Simulation summary

| crystal | space group | functional | result |
|---|---|---|---|
| Mg2Pd8Te | Immm | r2SCAN meta-GGA | mean Bader charge (Mg) 1.60 e; mean Bader charge (Pd) -0.46 e; mean Bader charge (Te) 0.46 e |
| LaRh2Ga2 | P4/nmm | r2SCAN meta-GGA | mean Bader charge (La) 1.61 e; mean Bader charge (Rh) -1.01 e; mean Bader charge (Ga) 0.20 e |
| BaAu4Si | Cmcm | r2SCAN meta-GGA | mean Bader charge (Ba) 1.39 e; mean Bader charge (Au) -0.52 e; mean Bader charge (Si) 0.69 e |
| Na3BiSc2Te6 | C2/m | r²SCAN+rVV10 | mean Bader charge (Na) 0.85 e; mean Bader charge (Bi) 0.90 e; mean Bader charge (Sc) 1.72 e; mean Bader charge (Te) -1.15 e |
| Yb2TcH6 | Fm-3m | r2SCAN meta-GGA | mean Bader charge (Yb) 1.66 e; mean Bader charge (Tc) 0.00 e; mean Bader charge (H) -0.55 e |
| CsK2NpO4 | C2/m | r²SCAN+U | mean Bader charge (Cs) 0.82 e; mean Bader charge (K) 0.82 e; mean Bader charge (Np) 2.59 e; mean Bader charge (O) -1.26 e |
| In2S3 | Fddd | r2SCAN meta-GGA | mean Bader charge (In) 1.44 e; mean Bader charge (S) -0.96 e |
| KAgSn2Br6 | P1 | r²SCAN+rVV10 | mean Bader charge (K) 0.86 e; mean Bader charge (Ag) 0.53 e; mean Bader charge (Sn) 1.15 e; mean Bader charge (Br) -0.62 e |
| LiAgCuCl4 | Imma | r²SCAN+U | mean Bader charge (Li) 0.91 e; mean Bader charge (Ag) 0.63 e; mean Bader charge (Cu) 1.03 e; mean Bader charge (Cl) -0.64 e |
| SrYCu2 | Amm2 | r2SCAN meta-GGA | mean Bader charge (Sr) 1.24 e; mean Bader charge (Y) 1.33 e; mean Bader charge (Cu) -1.29 e |
| KCrP2Se2S5 | C2 | r²SCAN+rVV10 | mean Bader charge (K) 0.87 e; mean Bader charge (Cr) 1.36 e; mean Bader charge (P) 1.29 e; mean Bader charge (Se) -0.45 e; mean Bader charge (S) -0.78 e |
| Fe2O(BO3) warwickite | P21/c | r²SCAN+U | mean Bader charge (Fe) 1.73 e; mean Bader charge (B) 2.41 e; mean Bader charge (O) -1.47 e |